Simulation summary

The (11-2) facet of monoclinic Gd$_{2}$MgO$_{6}$Zr in P2$_{1}$/c (against: GaAs) was studied in HSE06, as a correction to r2SCAN, where its ionization energy (HSE06) equals 7.64 eV and its HSE06 electron affinity equals 1.50 eV. Within r²SCAN, tetragonal FeOs in P4/mmm (spin-paired calculation) is found to have a formation energy per atom of 0.45 eV per atom. orthorhombic Hf$_{2}$Sc$_{3}$Sn$_{3}$ in Pnma was studied in r²SCAN, where its computed E$_{g}$ equals 0.00 eV. Within r2SCAN+rVV10, orthorhombic CsCu$_{2}$S$_{4}$V in P222$_{1}$ is found to have a B$_{0}$ of 27 GPa. Within HSE06, as a correction to r2SCAN, the (10-2) surface of BaZn(PO4)F in P21/c is found to have an ionization energy (HSE06) of 7.65 eV and a HSE06 electron affinity of 1.51 eV. A neutral missing nitrogen atom (Va$_\text{N}$) in tetragonal Mn$_{4}$N$_{5}$V in I-4 was studied in r²SCAN, where its vacancy-induced change in total magnetic moment equals 0.86 Bohr magnetons. Within r²SCAN, orthorhombic GaO in Pnnm is found to have a V/N of 14.8 Å³ per atom. Within r²SCAN, Hf2GeSiO8 in I-4 is found to have a calculated density of 8.08 g/cm3, a ΔE vs. competing phases of 40 meV atom⁻¹ and an E$_{coh}$ of 6.77 eV per atom. Within r²SCAN, monoclinic Al$_{2}$GeMgNa$_{4}$O$_{8}$ in Pc is found to have a formation energy per atom of -2.50 eV per atom. Lu5Bi3S12 in C2 was studied in r2SCAN+rVV10, where its calculated density equals 6.22 g/cm3, its ΔE vs. competing phases equals 37 meV atom⁻¹ and its E$_{coh}$ equals 4.97 eV per atom. Within G0W0 with spin-orbit coupling, monoclinic ordered ZnIn$_{0.75}$Ga$_{0.25}$AsTe in Cm is found to have a computed E$_{g}$ of 1.20 eV. CsThPa2O3N3 in C2/m was studied in HSE, where its computed E$_{g}$ equals 2.76 eV. Experimentally, Hf3N4 (cubic (c-Hf3N4), I-43d) has a density of 13.06 g/cm³. Within r²SCAN, Hf3N4 in I4/mmm is found to have a calculated density of 11.11 g/cm3, a ΔE vs. competing phases of 215 meV atom⁻¹, an E$_{coh}$ of 7.12 eV per atom and a total density of states (TDOS) at E$_{F}$ of 0.17 per eV per atom. Within r2SCAN+rVV10, LiTl5Sr9O12 in P31m is found to have a net magnetic moment μ of 0.00 μB/atom. The (021) surface of Pb4La2SnTe9 in C2/m was studied in r2SCAN+rVV10, where its surface energy γ equals 0.32 J/m^2. triclinic CrLi$_{16}$Ni$_{4}$O$_{32}$P$_{7}$ in P1 was studied in r2SCAN+U, where its V/N equals 10.8 Å³ per atom. The (101) surface of Ba2InSb2F in P212121 was studied in r2SCAN+rVV10, where its surface energy γ equals 0.67 J/m^2. orthorhombic Ba$_{3}$Mg$_{4}$Si$_{4}$ in Immm was studied in r²SCAN, where its shear modulus μ equals 34 GPa and its Young's modulus equals 83 GPa. Within r²SCAN, monoclinic Al$_{6}$CN$_{4}$O in P2$_{1}$ is found to have a net magnetic moment μ of 0.00 μB/atom. Within r2SCANh, tetragonal Ag$_{15}$CuN$_{32}$NbP$_{15}$ in I-4 is found to have a V/N of 11.1 Å³ per atom. triclinic S$_{16}$Se$_{16}$Si$_{15}$Ti in P1 was studied in vdW-DF3-opt2, where its formation energy per atom equals -0.55 eV per atom. Within GGA-PBEsol, BaNiC2 in I-4m2 is found to have a shear modulus μ of 22 GPa and a Young's modulus of 59 GPa. Within r²SCAN, hexagonal GeNiTh in P6$_{3}$/mmc is found to have a calculated density of 10.04 g/cm3, a ΔE vs. competing phases of -57 meV atom⁻¹, an E$_{coh}$ of 5.63 eV per atom and a total density of states (TDOS) at E$_{F}$ of 0.41 per eV per atom. In experiments on ILi (Fm-3m), the band gap is 5.9 eV. Within HSE, cubic ILi in Fm-3m is found to have a computed E$_{g}$ of 5.31 eV. Within r2SCAN+rVV10, rhombohedral Ca$_{2}$LaN$_{2}$ in R-3m is found to have a calculated density of 3.72 g/cm3, a ΔE vs. competing phases of 24 meV atom⁻¹, an E$_{coh}$ of 4.82 eV per atom and a total density of states (TDOS) at E$_{F}$ of 0.16 per eV per atom. A neutral missing cobalt atom (VCo) in cubic CoGaSc$_{2}$ in Fm-3m was studied in r²SCAN, where its vacancy-induced change in total magnetic moment equals 1.25 Bohr magnetons. Within r2SCAN+rVV10, CsC4Bi2Se in P2/m is found to have a B$_{0}$ of 48 GPa. The (01-18) surface of NaZr2TaC2S2 in R-3m was studied in r²SCAN, where its surface energy γ equals 0.93 J/m^2. Within G0W0 with spin-orbit coupling, triclinic HgO$_{36}$Pb$_{12}$Zr$_{11}$ in P1 is found to have a computed E$_{g}$ of 1.85 eV. monoclinic Au$_{3}$GePt$_{2}$Te$_{12}$ in P2/m was studied in r2SCAN+rVV10, where its V/N equals 26.2 Å³ per atom. GaAlS2 in R3m was studied in r2SCAN+rVV10, where its V/N equals 21.6 Å³ per atom. Within r2SCAN+rVV10, tetragonal CrCsTe in P4/nmm is found to have a calculated density of 5.20 g/cm3, a ΔE vs. competing phases of 147 meV atom⁻¹ and an E$_{coh}$ of 2.97 eV per atom.